DFT results

* Hf3TiPd2 (P4mm): HSE12s single-crystal elastic constant C33 152.7 GPa, single-crystal elastic constant C44 66.58 GPa, ν (Hill average) 0.341, longitudinal acoustic velocity (polycrystalline average) 4.208 km/s, transverse sound velocity vt of the polycrystalline aggregate 2.068 km/s, Debye temperature (elastic) 260.7 K